DFT results

* Cd3Zn2Se3STe in Cm, no. 8: r²SCAN lowest optical phonon at the zone centre (negative if imaginary) 32.82 cm⁻¹
* PtSe2 in R-3m, no. 166, at 0.5 gigapascals: rVV10 lowest optical phonon at the zone centre (negative if imaginary) 158.0 cm⁻¹
* TiNbZn2 in P4/mmm, no. 123, uniaxial [100] strain of +2%: HSE12 lowest optical phonon at the zone centre (negative if imaginary) 159.6 cm⁻¹
* TlInSeCl6 in I-4, no. 82, lattice parameters set to TlInSeBr6 values: r²SCAN lowest optical phonon at the zone centre (negative if imaginary) -26.20 cm⁻¹, mean electronic relative permittivity 3.762, long-wavelength refractive index (mean over directions) 1.940
* YNiB2 in Amm2, no. 38, at 4 gigapascals: GGA-PBEsol lowest optical phonon at the zone centre (negative if imaginary) 151.9 cm⁻¹
* TlSbTeO6 in P312, no. 149: MACE-MPA-0 (machine-learned potential) lowest optical phonon at the zone centre (negative if imaginary) 43.34 cm⁻¹
* Y2Ni2Te in P-6m2, no. 187: SevenNet-0 (machine-learned potential) lowest optical phonon at the zone centre (negative if imaginary) 85.54 cm⁻¹
* Zr3FeRh2 in P4/mmm: SevenNet-0 (machine-learned potential) (remark: doubtful: it relaxed to a cell whose proportions differ from the given one's by over 8%) lowest optical phonon at the zone centre (negative if imaginary) 56.61 cm⁻¹